[PBE0-D3(BJ)] gas-phase reaction Mo(NMe2)6 → Mo(NMe2)5 + NMe2: initial-state Mo-N bond length for the ligand that is lost = 2.021 angstrom, total Wiberg-Mayer bond order to the leaving ligand = 0.85, relaxed force constant of the bond that breaks = 261 N/m, Σq_Bader over the atoms of the leaving ligand, reactant state = -0.41 e, electronic dissociation energy to unrelaxed fragments = 242 kJ mol⁻¹